Relaxed structures from a DFT study of the reaction CH2CH(CH3)2* → H* + CH2C(CH3)2(g) (β-hydride elimination; the group's β H atom goes to a surface Ge atom that is two bonds from its site) at the two atoms of one dimer (Ge-CH2CH(CH3)2 and Ge-H) on otherwise clean Si(001)-2×1, with its top layer of Ge

They can include metastable forms, forms that only their symmetry keeps from distorting, and reference structures, such as a clean host or a free molecule. Many lattices were held, and may come from another functional. Learned potentials proposed many of the starting structures, and made any amorphous part.

A slab (4 C, 16 Ge, 42 H and 96 Si atoms), relaxed in r2SCAN+rVV10 with the first 64 atoms held:
158
Lattice="15.3748 0 0 0 15.3748 0 0 0 25" pbc="T T F"
H 1.922 0.789 6
H 5.766 0.789 6
H 9.609 0.789 6
H 13.453 0.789 6
H 1.922 3.055 6
H 5.766 3.055 6
H 9.609 3.055 6
H 13.453 3.055 6
H 1.922 4.633 6
H 5.766 4.633 6
H 9.609 4.633 6
H 13.453 4.633 6
H 1.922 6.899 6
H 5.766 6.899 6
H 9.609 6.899 6
H 13.453 6.899 6
H 1.922 8.476 6
H 5.766 8.476 6
H 9.609 8.476 6
H 13.453 8.476 6
H 1.922 10.742 6
H 5.766 10.742 6
H 9.609 10.742 6
H 13.453 10.742 6
H 1.922 12.32 6
H 5.766 12.32 6
H 9.609 12.32 6
H 13.453 12.32 6
H 1.922 14.586 6
H 5.766 14.586 6
H 9.609 14.586 6
H 13.453 14.586 6
Si 1.922 1.922 6.968
Si 5.766 1.922 6.968
Si 9.609 1.922 6.968
Si 13.453 1.922 6.968
Si 1.922 5.766 6.968
Si 5.766 5.766 6.968
Si 9.609 5.766 6.968
Si 13.453 5.766 6.968
Si 1.922 9.609 6.968
Si 5.766 9.609 6.968
Si 9.609 9.609 6.968
Si 13.453 9.609 6.968
Si 1.922 13.453 6.968
Si 5.766 13.453 6.968
Si 9.609 13.453 6.968
Si 13.453 13.453 6.968
Si 0 1.922 8.327
Si 3.844 1.922 8.327
Si 7.687 1.922 8.327
Si 11.531 1.922 8.327
Si 0 5.766 8.327
Si 3.844 5.766 8.327
Si 7.687 5.766 8.327
Si 11.531 5.766 8.327
Si 0 9.609 8.327
Si 3.844 9.609 8.327
Si 7.687 9.609 8.327
Si 11.531 9.609 8.327
Si 0 13.453 8.327
Si 3.844 13.453 8.327
Si 7.687 13.453 8.327
Si 11.531 13.453 8.327
Si 3.86 0 9.684
Si 7.637 0 9.684
Si 11.542 0 9.684
Si 15.324 0.001 9.681
Si 3.893 3.842 9.68
Si 7.675 3.841 9.678
Si 11.582 3.842 9.682
Si 15.36 3.844 9.683
Si 3.859 7.688 9.683
Si 7.645 7.687 9.68
Si 11.552 7.688 9.678
Si 15.321 7.687 9.682
Si 3.892 11.532 9.681
Si 7.673 11.533 9.679
Si 11.576 11.531 9.685
Si 15.354 11.532 9.679
Si 1.899 0.003 10.958
Si 1.946 3.846 10.959
Si 9.63 3.842 10.955
Si 1.898 7.688 10.956
Si 9.596 7.688 10.954
Si 1.938 11.538 10.951
Si 9.623 11.527 10.963
Si 9.584 15.373 10.966
Si 5.745 -0.001 11.121
Si 13.429 0.001 11.114
Si 5.79 3.836 11.107
Si 13.477 3.849 11.118
Si 5.751 7.688 11.111
Si 13.431 7.687 11.121
Si 5.79 11.535 11.111
Si 13.473 11.527 11.117
Si 1.927 1.925 12.293
Si 9.615 1.924 12.297
Si 1.925 5.768 12.295
Si 9.657 5.762 12.271
Si 1.914 9.617 12.279
Si 9.643 9.607 12.285
Si 9.613 13.449 12.3
Si 1.922 13.455 12.29
Si 5.771 1.923 12.516
Si 13.458 1.923 12.508
Si 5.761 5.76 12.494
Si 13.444 5.764 12.519
Si 5.761 9.612 12.503
Si 13.438 9.611 12.518
Si 5.771 13.45 12.516
Si 13.455 13.454 12.506
Si 7.783 5.804 13.721
Si 0.079 1.797 13.783
Si 7.768 1.789 13.796
Si 11.466 2.048 13.787
Si 3.774 2.052 13.788
Si 3.776 5.637 13.786
Si 11.442 5.686 13.787
Si 0.073 5.895 13.783
Si 0.069 9.482 13.777
Si 7.775 9.568 13.756
Si 3.758 9.744 13.762
Si 11.438 9.69 13.789
Si 3.77 13.326 13.782
Si 11.465 13.33 13.787
Si 0.074 13.582 13.782
Si 7.766 13.585 13.798
Ge 2.906 0.001 14.595
Ge 10.602 0.002 14.598
Ge 0.942 3.848 14.596
Ge 8.696 3.804 14.612
Ge 2.911 7.691 14.586
Ge 0.933 11.53 14.591
Ge 8.698 11.575 14.626
Ge 10.928 7.687 14.983
Ge 8.438 7.674 15.067
Ge 0.523 0.001 15.395
Ge 8.217 0.001 15.404
Ge 3.328 3.847 15.403
Ge 11.072 3.859 15.385
Ge 0.529 7.691 15.393
Ge 3.32 11.526 15.386
Ge 11.076 11.519 15.387
H 5.789 9.204 15.997
H 5.845 6.694 16.188
H 11.438 7.683 16.437
C 7.735 7.441 16.904
C 5.545 8.685 16.93
C 6.214 7.319 17.019
H 4.453 8.604 16.989
H 8.229 6.525 17.25
H 8.11 8.263 17.525
H 5.867 9.324 17.759
C 5.829 6.621 18.323
H 6.259 5.617 18.379
H 4.742 6.528 18.412
H 6.19 7.192 19.185

A slab (4 C, 16 Ge, 42 H and 96 Si atoms), relaxed in r2SCAN+rVV10 with the first 64 atoms held:
158
Lattice="15.3748 0 0 0 15.3748 0 0 0 25" pbc="T T F"
H 1.922 0.789 6
H 5.766 0.789 6
H 9.609 0.789 6
H 13.453 0.789 6
H 1.922 3.055 6
H 5.766 3.055 6
H 9.609 3.055 6
H 13.453 3.055 6
H 1.922 4.633 6
H 5.766 4.633 6
H 9.609 4.633 6
H 13.453 4.633 6
H 1.922 6.899 6
H 5.766 6.899 6
H 9.609 6.899 6
H 13.453 6.899 6
H 1.922 8.476 6
H 5.766 8.476 6
H 9.609 8.476 6
H 13.453 8.476 6
H 1.922 10.742 6
H 5.766 10.742 6
H 9.609 10.742 6
H 13.453 10.742 6
H 1.922 12.32 6
H 5.766 12.32 6
H 9.609 12.32 6
H 13.453 12.32 6
H 1.922 14.586 6
H 5.766 14.586 6
H 9.609 14.586 6
H 13.453 14.586 6
Si 1.922 1.922 6.968
Si 5.766 1.922 6.968
Si 9.609 1.922 6.968
Si 13.453 1.922 6.968
Si 1.922 5.766 6.968
Si 5.766 5.766 6.968
Si 9.609 5.766 6.968
Si 13.453 5.766 6.968
Si 1.922 9.609 6.968
Si 5.766 9.609 6.968
Si 9.609 9.609 6.968
Si 13.453 9.609 6.968
Si 1.922 13.453 6.968
Si 5.766 13.453 6.968
Si 9.609 13.453 6.968
Si 13.453 13.453 6.968
Si 0 1.922 8.327
Si 3.844 1.922 8.327
Si 7.687 1.922 8.327
Si 11.531 1.922 8.327
Si 0 5.766 8.327
Si 3.844 5.766 8.327
Si 7.687 5.766 8.327
Si 11.531 5.766 8.327
Si 0 9.609 8.327
Si 3.844 9.609 8.327
Si 7.687 9.609 8.327
Si 11.531 9.609 8.327
Si 0 13.453 8.327
Si 3.844 13.453 8.327
Si 7.687 13.453 8.327
Si 11.531 13.453 8.327
Si 3.897 0 9.682
Si 7.678 0 9.684
Si 11.582 0.001 9.683
Si 15.362 0 9.684
Si 3.863 3.844 9.683
Si 7.637 3.843 9.683
Si 11.54 3.84 9.677
Si 15.327 3.841 9.677
Si 3.898 7.688 9.687
Si 7.664 7.688 9.68
Si 11.57 7.688 9.681
Si 15.362 7.687 9.683
Si 3.866 11.53 9.685
Si 7.637 11.531 9.686
Si 11.541 11.534 9.678
Si 15.331 11.533 9.678
Si 9.636 0 10.966
Si 1.901 3.841 10.953
Si 9.588 3.846 10.959
Si 1.946 7.688 10.963
Si 9.619 7.689 10.957
Si 1.904 11.528 10.957
Si 9.589 11.527 10.963
Si 1.947 15.372 10.96
Si 13.477 0.002 11.117
Si 13.428 3.833 11.099
Si 5.744 3.852 11.123
Si 5.789 7.69 11.13
Si 13.469 7.687 11.106
Si 5.746 11.52 11.129
Si 13.43 11.542 11.099
Si 5.792 15.373 11.117
Si 1.921 1.921 12.29
Si 9.605 1.926 12.3
Si 1.917 5.759 12.29
Si 9.565 5.765 12.279
Si 1.923 9.611 12.298
Si 9.565 9.609 12.287
Si 1.927 13.449 12.293
Si 9.61 13.45 12.297
Si 5.764 1.922 12.508
Si 13.449 1.925 12.513
Si 5.782 5.768 12.529
Si 13.459 5.752 12.483
Si 5.785 9.607 12.543
Si 13.463 9.621 12.482
Si 5.768 13.451 12.513
Si 13.456 13.453 12.508
Si 11.448 5.794 13.721
Si 11.455 9.584 13.722
Si 3.769 1.79 13.783
Si 11.454 1.795 13.795
Si 0.074 2.048 13.783
Si 7.754 2.056 13.792
Si 0.061 5.616 13.773
Si 7.785 5.706 13.804
Si 3.767 5.888 13.779
Si 3.77 9.476 13.795
Si 7.791 9.688 13.825
Si 0.064 9.752 13.776
Si 0.077 13.32 13.783
Si 7.764 13.332 13.789
Si 3.771 13.573 13.788
Si 11.464 13.596 13.788
Ge 8.624 0.008 14.594
Ge 2.907 3.84 14.594
Ge 10.524 3.806 14.622
Ge 0.887 7.682 14.555
Ge 2.909 11.524 14.608
Ge 10.548 11.584 14.612
Ge 0.939 15.372 14.592
Ge 10.804 7.69 15.012
Ge 8.313 7.693 15.05
Ge 11.011 0.004 15.402
Ge 0.521 3.838 15.4
Ge 8.146 3.863 15.394
Ge 3.244 7.674 15.373
Ge 0.517 11.531 15.404
Ge 8.18 11.537 15.401
Ge 3.321 15.372 15.398
H 6.006 9.528 16.329
H 11.434 7.687 16.416
H 5.795 7.053 16.551
C 7.852 7.524 16.97
H 8.255 6.542 17.247
C 6.365 7.611 17.311
C 5.881 9.056 17.31
H 8.423 8.277 17.526
H 4.822 9.117 17.577
H 6.452 9.648 18.033
H 6.398 5.904 18.659
C 6.09 6.953 18.661
H 5.024 6.996 18.906
H 6.64 7.465 19.459

A slab (4 C, 16 Ge, 42 H and 96 Si atoms), relaxed in r2SCAN+rVV10 with the first 64 atoms held:
158
Lattice="15.3748 0 0 0 15.3748 0 0 0 27.5" pbc="T T F"
H 1.922 0.789 6
H 5.766 0.789 6
H 9.609 0.789 6
H 13.453 0.789 6
H 1.922 3.055 6
H 5.766 3.055 6
H 9.609 3.055 6
H 13.453 3.055 6
H 1.922 4.633 6
H 5.766 4.633 6
H 9.609 4.633 6
H 13.453 4.633 6
H 1.922 6.899 6
H 5.766 6.899 6
H 9.609 6.899 6
H 13.453 6.899 6
H 1.922 8.476 6
H 5.766 8.476 6
H 9.609 8.476 6
H 13.453 8.476 6
H 1.922 10.742 6
H 5.766 10.742 6
H 9.609 10.742 6
H 13.453 10.742 6
H 1.922 12.32 6
H 5.766 12.32 6
H 9.609 12.32 6
H 13.453 12.32 6
H 1.922 14.586 6
H 5.766 14.586 6
H 9.609 14.586 6
H 13.453 14.586 6
Si 1.922 1.922 6.968
Si 5.766 1.922 6.968
Si 9.609 1.922 6.968
Si 13.453 1.922 6.968
Si 1.922 5.766 6.968
Si 5.766 5.766 6.968
Si 9.609 5.766 6.968
Si 13.453 5.766 6.968
Si 1.922 9.609 6.968
Si 5.766 9.609 6.968
Si 9.609 9.609 6.968
Si 13.453 9.609 6.968
Si 1.922 13.453 6.968
Si 5.766 13.453 6.968
Si 9.609 13.453 6.968
Si 13.453 13.453 6.968
Si 0 1.922 8.327
Si 3.844 1.922 8.327
Si 7.687 1.922 8.327
Si 11.531 1.922 8.327
Si 0 5.766 8.327
Si 3.844 5.766 8.327
Si 7.687 5.766 8.327
Si 11.531 5.766 8.327
Si 0 9.609 8.327
Si 3.844 9.609 8.327
Si 7.687 9.609 8.327
Si 11.531 9.609 8.327
Si 0 13.453 8.327
Si 3.844 13.453 8.327
Si 7.687 13.453 8.327
Si 11.531 13.453 8.327
Si 3.859 0 9.686
Si 7.638 0 9.685
Si 11.541 0 9.687
Si 15.324 0 9.682
Si 3.89 3.842 9.68
Si 7.676 3.841 9.679
Si 11.583 3.842 9.684
Si 15.358 3.845 9.686
Si 3.857 7.687 9.684
Si 7.646 7.687 9.679
Si 11.558 7.688 9.675
Si 15.324 7.688 9.684
Si 3.891 11.532 9.68
Si 7.675 11.533 9.678
Si 11.582 11.532 9.682
Si 15.356 11.53 9.686
Si 9.602 7.688 10.944
Si 1.898 0.001 10.962
Si 9.582 0 10.971
Si 1.944 3.844 10.963
Si 9.631 3.845 10.958
Si 1.9 7.686 10.964
Si 1.943 11.531 10.96
Si 9.63 11.537 10.955
Si 13.429 -0.001 11.116
Si 5.788 3.832 11.104
Si 13.475 3.85 11.125
Si 5.75 7.684 11.108
Si 13.433 7.688 11.123
Si 5.788 11.538 11.105
Si 13.473 11.525 11.125
Si 5.745 15.373 11.121
Si 1.925 1.923 12.299
Si 9.615 1.928 12.303
Si 1.923 5.764 12.302
Si 9.655 5.769 12.268
Si 1.923 9.609 12.298
Si 9.659 9.612 12.261
Si 1.924 13.453 12.295
Si 9.615 13.451 12.306
Si 5.77 1.922 12.517
Si 13.458 1.92 12.509
Si 5.757 5.754 12.49
Si 13.437 5.77 12.526
Si 5.756 9.614 12.49
Si 13.439 9.606 12.528
Si 5.77 13.449 12.515
Si 13.455 13.452 12.511
Si 7.781 5.798 13.709
Si 7.785 9.57 13.7
Si 0.076 1.794 13.789
Si 7.764 1.781 13.8
Si 11.469 2.045 13.789
Si 3.774 2.054 13.791
Si 3.777 5.636 13.79
Si 11.431 5.69 13.796
Si 0.069 5.894 13.788
Si 0.072 9.48 13.788
Si 3.775 9.743 13.787
Si 11.429 9.685 13.794
Si 3.772 13.325 13.786
Si 11.465 13.328 13.795
Si 0.076 13.58 13.786
Si 7.763 13.581 13.801
Ge 2.912 0.002 14.598
Ge 10.603 0.001 14.605
Ge 0.931 3.846 14.605
Ge 8.69 3.797 14.61
Ge 2.918 7.689 14.596
Ge 0.937 11.529 14.599
Ge 8.689 11.564 14.612
Ge 8.391 7.689 15.045
Ge 10.893 7.687 15.001
Ge 3.321 3.846 15.405
Ge 11.069 3.854 15.387
Ge 0.538 7.687 15.399
Ge 3.323 11.535 15.402
Ge 11.062 11.514 15.391
Ge 0.529 15.373 15.399
Ge 8.217 15.37 15.405
H 6.53 5.77 16.442
H 11.399 7.692 16.457
H 6.449 8.324 16.485
C 7.34 7.734 16.732
H 8.972 5.557 17.083
C 6.95 6.361 17.273
H 7.915 8.302 17.473
C 8.166 5.625 17.822
H 4.967 6.974 17.927
H 7.911 4.608 18.135
C 5.86 6.491 18.335
H 5.567 5.51 18.717
H 8.572 6.153 18.692
H 6.213 7.094 19.178

A slab (4 C, 16 Ge, 42 H and 96 Si atoms), relaxed in r2SCAN+rVV10 with the first 64 atoms held:
158
Lattice="15.3748 0 0 0 15.3748 0 0 0 27.5" pbc="T T F"
H 1.922 0.789 6
H 5.766 0.789 6
H 9.609 0.789 6
H 13.453 0.789 6
H 1.922 3.055 6
H 5.766 3.055 6
H 9.609 3.055 6
H 13.453 3.055 6
H 1.922 4.633 6
H 5.766 4.633 6
H 9.609 4.633 6
H 13.453 4.633 6
H 1.922 6.899 6
H 5.766 6.899 6
H 9.609 6.899 6
H 13.453 6.899 6
H 1.922 8.476 6
H 5.766 8.476 6
H 9.609 8.476 6
H 13.453 8.476 6
H 1.922 10.742 6
H 5.766 10.742 6
H 9.609 10.742 6
H 13.453 10.742 6
H 1.922 12.32 6
H 5.766 12.32 6
H 9.609 12.32 6
H 13.453 12.32 6
H 1.922 14.586 6
H 5.766 14.586 6
H 9.609 14.586 6
H 13.453 14.586 6
Si 1.922 1.922 6.968
Si 5.766 1.922 6.968
Si 9.609 1.922 6.968
Si 13.453 1.922 6.968
Si 1.922 5.766 6.968
Si 5.766 5.766 6.968
Si 9.609 5.766 6.968
Si 13.453 5.766 6.968
Si 1.922 9.609 6.968
Si 5.766 9.609 6.968
Si 9.609 9.609 6.968
Si 13.453 9.609 6.968
Si 1.922 13.453 6.968
Si 5.766 13.453 6.968
Si 9.609 13.453 6.968
Si 13.453 13.453 6.968
Si 0 1.922 8.327
Si 3.844 1.922 8.327
Si 7.687 1.922 8.327
Si 11.531 1.922 8.327
Si 0 5.766 8.327
Si 3.844 5.766 8.327
Si 7.687 5.766 8.327
Si 11.531 5.766 8.327
Si 0 9.609 8.327
Si 3.844 9.609 8.327
Si 7.687 9.609 8.327
Si 11.531 9.609 8.327
Si 0 13.453 8.327
Si 3.844 13.453 8.327
Si 7.687 13.453 8.327
Si 11.531 13.453 8.327
Si 3.861 0.001 9.687
Si 7.643 0 9.687
Si 15.322 0.001 9.685
Si 3.893 3.844 9.682
Si 7.675 3.843 9.683
Si 11.573 3.847 9.69
Si 15.355 3.844 9.685
Si 3.859 7.686 9.683
Si 7.652 7.686 9.682
Si 11.556 7.685 9.676
Si 15.322 7.687 9.685
Si 3.886 11.534 9.675
Si 7.672 11.533 9.674
Si 11.583 11.533 9.678
Si 15.357 11.532 9.682
Si 11.543 15.37 9.684
Si 9.628 11.541 10.947
Si 1.898 0.004 10.962
Si 9.593 0.002 10.97
Si 1.943 3.843 10.958
Si 9.622 3.841 10.974
Si 1.9 7.687 10.962
Si 9.606 7.66 10.957
Si 1.941 11.534 10.959
Si 5.747 0.01 11.122
Si 13.426 0.006 11.12
Si 5.788 3.835 11.113
Si 13.472 3.845 11.122
Si 5.754 7.677 11.107
Si 13.43 7.682 11.124
Si 13.475 11.534 11.119
Si 5.782 11.55 11.097
Si 9.676 9.604 12.237
Si 1.925 1.926 12.301
Si 9.608 1.914 12.299
Si 1.915 5.764 12.295
Si 9.632 5.759 12.312
Si 1.921 9.611 12.293
Si 9.615 13.446 12.305
Si 1.921 13.455 12.295
Si 5.792 1.925 12.528
Si 13.438 1.925 12.52
Si 5.763 5.762 12.509
Si 13.426 5.76 12.525
Si 5.73 9.618 12.467
Si 13.448 9.614 12.513
Si 5.766 13.457 12.511
Si 13.45 13.457 12.513
Si 7.772 9.656 13.642
Si 0.069 1.795 13.784
Si 7.807 1.853 13.775
Si 3.784 2.055 13.784
Si 11.447 2.08 13.803
Si 3.768 5.632 13.781
Si 11.431 5.63 13.811
Si 7.772 5.686 13.769
Si 0.062 5.888 13.781
Si 0.072 9.485 13.783
Si 3.767 9.744 13.79
Si 11.445 9.714 13.778
Si 3.77 13.331 13.783
Si 11.458 13.348 13.799
Si 0.073 13.582 13.787
Si 7.752 13.621 13.802
Ge 2.912 0.009 14.596
Ge 10.581 0.028 14.596
Ge 0.928 3.843 14.603
Ge 2.905 7.685 14.586
Ge 0.935 11.533 14.6
Ge 8.701 11.623 14.608
Ge 8.497 7.714 14.818
Ge 8.472 3.77 15.029
Ge 10.992 7.685 14.954
Ge 0.529 0.003 15.396
Ge 8.199 0.047 15.376
Ge 3.318 3.843 15.397
Ge 11.011 3.847 15.439
Ge 0.526 7.685 15.388
Ge 3.323 11.541 15.401
Ge 11.072 11.525 15.392
H 7.716 3.723 16.382
H 5.516 7.021 16.476
H 11.356 7.73 16.453
H 6.338 5.44 16.591
H 6.844 9.002 16.551
C 7.702 8.413 16.861
C 6.218 6.422 17.059
C 7.528 7.103 17.24
H 8.589 8.959 17.17
H 8.897 5.458 17.285
C 8.625 6.335 17.884
H 5.783 6.235 18.049
H 9.515 6.941 18.055
H 8.264 5.937 18.839

A slab (4 C, 16 Ge, 42 H and 96 Si atoms), relaxed in r2SCAN+rVV10 with the first 64 atoms held:
158
Lattice="15.3748 0 0 0 15.3748 0 0 0 27.5" pbc="T T F"
H 1.922 0.789 6
H 5.766 0.789 6
H 9.609 0.789 6
H 13.453 0.789 6
H 1.922 3.055 6
H 5.766 3.055 6
H 9.609 3.055 6
H 13.453 3.055 6
H 1.922 4.633 6
H 5.766 4.633 6
H 9.609 4.633 6
H 13.453 4.633 6
H 1.922 6.899 6
H 5.766 6.899 6
H 9.609 6.899 6
H 13.453 6.899 6
H 1.922 8.476 6
H 5.766 8.476 6
H 9.609 8.476 6
H 13.453 8.476 6
H 1.922 10.742 6
H 5.766 10.742 6
H 9.609 10.742 6
H 13.453 10.742 6
H 1.922 12.32 6
H 5.766 12.32 6
H 9.609 12.32 6
H 13.453 12.32 6
H 1.922 14.586 6
H 5.766 14.586 6
H 9.609 14.586 6
H 13.453 14.586 6
Si 1.922 1.922 6.968
Si 5.766 1.922 6.968
Si 9.609 1.922 6.968
Si 13.453 1.922 6.968
Si 1.922 5.766 6.968
Si 5.766 5.766 6.968
Si 9.609 5.766 6.968
Si 13.453 5.766 6.968
Si 1.922 9.609 6.968
Si 5.766 9.609 6.968
Si 9.609 9.609 6.968
Si 13.453 9.609 6.968
Si 1.922 13.453 6.968
Si 5.766 13.453 6.968
Si 9.609 13.453 6.968
Si 13.453 13.453 6.968
Si 0 1.922 8.327
Si 3.844 1.922 8.327
Si 7.687 1.922 8.327
Si 11.531 1.922 8.327
Si 0 5.766 8.327
Si 3.844 5.766 8.327
Si 7.687 5.766 8.327
Si 11.531 5.766 8.327
Si 0 9.609 8.327
Si 3.844 9.609 8.327
Si 7.687 9.609 8.327
Si 11.531 9.609 8.327
Si 0 13.453 8.327
Si 3.844 13.453 8.327
Si 7.687 13.453 8.327
Si 11.531 13.453 8.327
Si 3.859 0 9.686
Si 7.637 0 9.684
Si 11.541 0 9.686
Si 15.323 0 9.683
Si 3.893 3.843 9.68
Si 7.675 3.841 9.678
Si 11.582 3.842 9.682
Si 15.361 3.844 9.684
Si 3.857 7.688 9.685
Si 7.643 7.687 9.68
Si 11.551 7.688 9.68
Si 15.321 7.687 9.683
Si 3.893 11.532 9.681
Si 7.675 11.534 9.679
Si 11.578 11.531 9.685
Si 15.356 11.533 9.681
Si 1.899 0.003 10.961
Si 9.583 -0.001 10.968
Si 1.946 3.848 10.962
Si 9.63 3.841 10.956
Si 1.896 7.689 10.959
Si 9.594 7.687 10.954
Si 1.94 11.537 10.953
Si 9.625 11.527 10.963
Si 5.745 -0.001 11.122
Si 13.429 0.001 11.117
Si 5.79 3.837 11.107
Si 13.478 3.848 11.119
Si 5.75 7.688 11.112
Si 13.43 7.687 11.123
Si 5.791 11.535 11.11
Si 13.474 11.528 11.118
Si 1.926 1.926 12.295
Si 9.615 1.925 12.3
Si 1.926 5.769 12.3
Si 9.654 5.76 12.271
Si 1.916 9.617 12.284
Si 9.642 9.607 12.284
Si 9.614 13.449 12.301
Si 1.923 13.454 12.293
Si 5.77 1.924 12.516
Si 13.457 1.923 12.51
Si 5.76 5.76 12.496
Si 13.444 5.763 12.519
Si 5.76 9.613 12.503
Si 13.44 9.613 12.518
Si 5.769 13.449 12.516
Si 13.454 13.453 12.509
Si 7.782 5.806 13.723
Si 0.078 1.797 13.785
Si 7.766 1.792 13.796
Si 11.466 2.05 13.79
Si 3.773 2.053 13.788
Si 3.776 5.637 13.792
Si 11.441 5.684 13.785
Si 0.072 5.896 13.785
Si 0.07 9.482 13.78
Si 7.774 9.568 13.755
Si 3.758 9.741 13.767
Si 11.438 9.691 13.786
Si 3.77 13.323 13.786
Si 11.464 13.328 13.791
Si 0.075 13.581 13.783
Si 7.766 13.584 13.798
Ge 2.91 0.001 14.594
Ge 10.602 0.002 14.597
Ge 0.939 3.849 14.597
Ge 8.693 3.807 14.616
Ge 2.911 7.69 14.591
Ge 0.933 11.53 14.593
Ge 8.697 11.573 14.624
Ge 10.932 7.688 14.976
Ge 8.446 7.676 15.065
Ge 0.529 0.001 15.396
Ge 8.217 0.002 15.403
Ge 3.323 3.844 15.407
Ge 11.071 3.862 15.39
Ge 0.528 7.691 15.398
Ge 3.318 11.524 15.393
Ge 11.073 11.515 15.392
H 5.804 9.181 15.985
H 5.864 6.678 16.197
H 11.441 7.684 16.431
C 7.753 7.434 16.903
C 5.565 8.674 16.926
C 6.233 7.308 17.024
H 4.474 8.597 16.993
H 8.249 6.516 17.241
H 8.13 8.252 17.528
H 5.895 9.322 17.746
C 5.854 6.618 18.333
H 6.287 5.616 18.393
H 4.767 6.522 18.421
H 6.213 7.195 19.191

A slab (16 Ge, 34 H and 96 Si atoms), relaxed in r2SCAN+rVV10 with the first 64 atoms held:
146
Lattice="15.3748 0 0 0 15.3748 0 0 0 27.5" pbc="T T F"
H 1.922 0.789 6
H 5.766 0.789 6
H 9.609 0.789 6
H 13.453 0.789 6
H 1.922 3.055 6
H 5.766 3.055 6
H 9.609 3.055 6
H 13.453 3.055 6
H 1.922 4.633 6
H 5.766 4.633 6
H 9.609 4.633 6
H 13.453 4.633 6
H 1.922 6.899 6
H 5.766 6.899 6
H 9.609 6.899 6
H 13.453 6.899 6
H 1.922 8.476 6
H 5.766 8.476 6
H 9.609 8.476 6
H 13.453 8.476 6
H 1.922 10.742 6
H 5.766 10.742 6
H 9.609 10.742 6
H 13.453 10.742 6
H 1.922 12.32 6
H 5.766 12.32 6
H 9.609 12.32 6
H 13.453 12.32 6
H 1.922 14.586 6
H 5.766 14.586 6
H 9.609 14.586 6
H 13.453 14.586 6
Si 1.922 1.922 6.968
Si 5.766 1.922 6.968
Si 9.609 1.922 6.968
Si 13.453 1.922 6.968
Si 1.922 5.766 6.968
Si 5.766 5.766 6.968
Si 9.609 5.766 6.968
Si 13.453 5.766 6.968
Si 1.922 9.609 6.968
Si 5.766 9.609 6.968
Si 9.609 9.609 6.968
Si 13.453 9.609 6.968
Si 1.922 13.453 6.968
Si 5.766 13.453 6.968
Si 9.609 13.453 6.968
Si 13.453 13.453 6.968
Si 0 1.922 8.327
Si 3.844 1.922 8.327
Si 7.687 1.922 8.327
Si 11.531 1.922 8.327
Si 0 5.766 8.327
Si 3.844 5.766 8.327
Si 7.687 5.766 8.327
Si 11.531 5.766 8.327
Si 0 9.609 8.327
Si 3.844 9.609 8.327
Si 7.687 9.609 8.327
Si 11.531 9.609 8.327
Si 0 13.453 8.327
Si 3.844 13.453 8.327
Si 7.687 13.453 8.327
Si 11.531 13.453 8.327
Si 3.862 0.001 9.689
Si 7.643 -0.001 9.69
Si 15.323 0 9.683
Si 3.887 3.841 9.678
Si 7.67 3.843 9.683
Si 11.571 3.849 9.693
Si 15.356 3.843 9.683
Si 3.86 7.687 9.681
Si 7.654 7.687 9.681
Si 11.562 7.687 9.674
Si 15.327 7.687 9.682
Si 3.883 11.535 9.674
Si 7.671 11.532 9.677
Si 11.58 11.53 9.683
Si 15.358 11.532 9.68
Si 11.541 15.37 9.688
Si 1.898 0.004 10.962
Si 9.589 0.004 10.979
Si 1.941 3.842 10.959
Si 9.613 3.834 10.978
Si 1.903 7.686 10.961
Si 9.612 7.669 10.953
Si 1.94 11.535 10.958
Si 9.622 11.533 10.96
Si 5.75 0.011 11.128
Si 13.428 0.005 11.117
Si 5.779 3.824 11.105
Si 13.475 3.84 11.118
Si 5.755 7.681 11.104
Si 13.437 7.68 11.12
Si 13.478 11.535 11.115
Si 5.779 11.551 11.096
Si 1.922 1.924 12.301
Si 9.595 1.915 12.317
Si 1.921 5.764 12.294
Si 9.659 5.772 12.308
Si 1.924 9.612 12.29
Si 9.682 9.593 12.267
Si 9.617 13.443 12.315
Si 1.921 13.455 12.294
Si 5.791 1.926 12.538
Si 13.436 1.921 12.518
Si 5.744 5.754 12.485
Si 13.441 5.754 12.516
Si 5.722 9.622 12.465
Si 13.464 9.614 12.502
Si 5.765 13.454 12.515
Si 13.454 13.456 12.51
Si 7.743 5.639 13.738
Si 7.738 9.662 13.69
Si 0.065 1.793 13.783
Si 7.799 1.87 13.806
Si 3.778 2.057 13.787
Si 11.448 2.082 13.802
Si 3.768 5.627 13.786
Si 11.459 5.615 13.808
Si 0.07 5.886 13.777
Si 0.079 9.482 13.78
Si 3.763 9.747 13.789
Si 11.477 9.716 13.781
Si 3.767 13.332 13.785
Si 11.468 13.344 13.8
Si 0.073 13.583 13.787
Si 7.752 13.614 13.809
Ge 2.908 0.01 14.597
Ge 10.59 0.025 14.595
Ge 0.931 3.839 14.6
Ge 2.916 7.684 14.589
Ge 8.58 7.66 14.582
Ge 0.936 11.533 14.598
Ge 8.731 11.62 14.622
Ge 11.05 7.677 14.947
Ge 8.481 3.79 15.068
Ge 0.524 0.002 15.398
Ge 8.21 0.04 15.379
Ge 3.317 3.841 15.406
Ge 11.023 3.847 15.45
Ge 0.532 7.682 15.388
Ge 3.321 11.541 15.403
Ge 11.104 11.521 15.401
H 7.709 3.869 16.403
H 11.293 7.705 16.466
